According to PBEsol, the band of the umbrella of CH3 bonded to Si (8 modes per cell) on α-cristobalite SiO2(101) with 4.9 Si-CH3 per nm² (cell area 1.6 nm²) (remark: not checked against measurements) has an IR intensity per cell with the field normal to the surface of 170 km/mol.

At the PBEsol level, the band of the scissor of SiH2 bonded to C and Ge (one mode per cell) at the reacting site after the step SiH3CH3(g) → SiH2CH3* + H* (at two bonded surface atoms (bare Ge and bare Ge)) on otherwise H-terminated Si(110) (cell area 1.3 nm²) (remark: not checked against measurements; the product may have lower forms) shows an IR intensity per cell with the field normal to the surface of 1.4 km/mol.

At the rev-vdW-DF2 level, the band of the antisymmetric Hf-O stretch of O bonded to three Hf (mixed with the skeletal bend at Hf bonded to two Cl and four O; Hf-O stretch of O bonded to two Hf; one mode per cell) at the reacting site after the step O-H* + O-HfCl3* → (O)2HfCl2* + HCl (earlier: HfCl4 binds at O-H and loses Cl as HCl) on amorphous HfO2 surface with 6.7 OH groups per nm² (cell area 1.2 nm²) (remark: not checked against measurements; one small patch, and a learned potential made the glass; the product may have lower forms) shows an IR intensity per cell with the field normal to the surface of 0.0 km/mol.

At the r²SCAN+rVV10 level, the band of the Si-O stretch of OH bonded to Si (mixed with the motion of the slab's own bonds; bend of OH bonded to Si; 7 modes per cell) at the reacting site after the step O-H* + MoO2Cl2 → O-MoO2Cl* + HCl on fully OH-covered Si-face 4H-SiC(0001) surface (one OH on each surface Si) (cell area 1.0 nm²) (remark: not checked against measurements; an idealized termination; the product may have lower forms) shows an IR intensity per cell with the field normal to the surface of 70 km/mol.

According to rev-vdW-DF2, the band of the C-H stretch of CH3 bonded to Al and Mo (the higher in wavenumber of 2 such; one mode per cell) at the reacting site after the step AlMe3 → AlMe2* + Me* on bare (110)-oriented Mo (cell area 1.1 nm²) (remark: not checked against measurements; the product may have lower forms) has an IR intensity per cell with the field normal to the surface of 3.5 km/mol.

At the PBEsol level, the band of the symmetric Si-O stretch of O bonded to C and Si (mixed with the O-C stretch of CH2 bonded to C and O; Ga-O stretch of O bonded to Ga and Si; one mode per cell) at the reacting site after the step O-H* + Si(OEt)4 → O-Si(OEt)3* + EtOH on amorphous InGaZnO4 surface with 6.9 OH groups per nm² (cell area 1.2 nm²) (remark: not checked against measurements; one small patch, and a learned potential made the glass; the product may have lower forms) shows an IR intensity per cell with the field normal to the surface of 2.3 km/mol.

According to rev-vdW-DF2, the band of the in-plane vibration of H bonded to three Rh (the higher in wavenumber of 2 such; one mode per cell) at the reacting site before the step Cl* + H* → HCl (earlier: HCl dissociates at a bond to H) on bare (111)-oriented Rh (cell area 1.0 nm²) (remark: not checked against measurements) has an IR intensity per cell with the field normal to the surface of 0.0 km/mol.

According to rev-vdW-DF2, the band of the bend of OH bonded to Zn (one mode per cell) at the reacting site after the step O-H* + HfCl4 → O-HfCl3* + HCl on hydroxylated wz-ZnO(0001) with 5.6 OH per nm² in bridging positions (cell area 1.1 nm²) (remark: not checked against measurements; the slab has an unscreened polarization field; the product may have lower forms) has an IR intensity per cell with the field normal to the surface of 6.4 km/mol.

According to PBEsol, the band of the symmetric C-H stretch of CH2 bonded to two C (one mode per cell) at the reacting site after the step O-H* + Ru(EtCp)2 → O-Ru(EtCp)* + EtCpH on hydroxylated α-Al2O3(0001) with a bridging OH density of 15.3 nm⁻² (cell area 1.4 nm²) (remark: not checked against measurements; the product may have lower forms) has an IR intensity per cell with the field normal to the surface of 2.2 km/mol.

According to rev-vdW-DF2, the band of the Ge-S stretch of SH bonded to Ge (3 modes per cell) at the reacting site before the step S-H* + Hf(NMe2)4 → S-Hf(NMe2)3* + HNMe2 on Ge(100)-(2×1) with coadsorbed SH and H (one pair per dimer, all SH along one edge of the dimer row) (cell area 1.3 nm²) (remark: not checked against measurements) has an IR intensity per cell with the field normal to the surface of 14 km/mol.

According to rev-vdW-DF2, the band of the antisymmetric Si-N stretch of NH bonded to two Si (one mode per cell) at the reacting site after the step Mo(CO)6 → Mo(CO)5* + CO on (0001)-oriented β-Si3N4 with 6.0 NH2 and 6.0 NH surface species per nm² (cell area 1.5 nm²) (remark: not checked against measurements; the product may have lower forms; less sure, as it couples to atoms that were held) has an IR intensity per cell with the field normal to the surface of 1.5 km/mol.

At the PBEsol level, the band of the rock of CH3 bonded to N (mixed with the Ta-N stretch of N bonded to two C, Ru and Ta; the 4th highest in wavenumber of 4 such; one mode per cell) at the reacting site after the step Ta(NMe2)5 → Ta(NMe2)4* + NMe2* on bare (0001)-oriented Ru (cell area 1.0 nm²) (remark: not checked against measurements; another conformer than in r2SCAN+rVV10; the product may have lower forms) shows an IR intensity per cell with the field normal to the surface of 0.0 km/mol.

At the PBEsol level, the band of the symmetric Al-O stretch of O bonded to three Al (mixed with the motion of the slab's own bonds; one mode per cell) at the reacting site after the step MoO2Cl2 → MoOCl2* + O* on bare (111)-oriented Al (cell area 1.1 nm²) (remark: not checked against measurements; the product may have lower forms) shows an IR intensity per cell with the field normal to the surface of 2.0 km/mol.

According to r²SCAN+rVV10, the band of the O-H stretch of hydrogen-bonded OH bonded to Hf and two La (one mode per cell) at the reacting site after the step O-HfCl3* + H2O → O-HfCl2(OH)* + HCl (earlier: HfCl4 binds at O-H and loses Cl as HCl) on hydroxylated hexagonal La2O3(0001) with 10.0 × 10¹⁴ OH per cm² (cell area 1.2 nm²) (remark: not checked against measurements; one of several forms of this termination; the product may have lower forms) has an IR intensity per cell with the field normal to the surface of 0.0 km/mol.

At the PBEsol level, the band of the antisymmetric C-H stretch of CH3 bonded to Si (the highest in wavenumber of 3 such; 2 modes per cell) at the reacting site after the step SiMe3(NMe2) → SiMe3* + NMe2* on bare GaN(10-10) (cell area 1.0 nm²) (remark: not checked against measurements; the product may have lower forms) shows an IR intensity per cell with the field normal to the surface of 0.0 km/mol.

At the PBEsol level, the band of the antisymmetric deformation of CH3 bonded to Si (6 modes per cell) at the reacting site before the step Cl* + SiMe3* → SiMe3Cl (earlier: SiMe3Cl dissociates at its bond to Cl) on bare (111)-oriented Ir (cell area 1.0 nm²) (remark: not checked against measurements) shows an IR intensity per cell with the field normal to the surface of 3.2 km/mol.

According to r²SCAN+rVV10, the band of the bend of OH bonded to Al (mixed with the Al-O stretch of OH bonded to Al; one mode per cell) at the reacting site after the step O-H* + Hf(NMe2)4 → O-Hf(NMe2)3* + HNMe2 on (OH + H)/AlN(10-10) at full coverage (one OH atop each surface Al, one H atop each surface N) (cell area 0.9 nm²) (remark: not checked against measurements; noisy force constants; the product may have lower forms) has an IR intensity per cell with the field normal to the surface of 20 km/mol.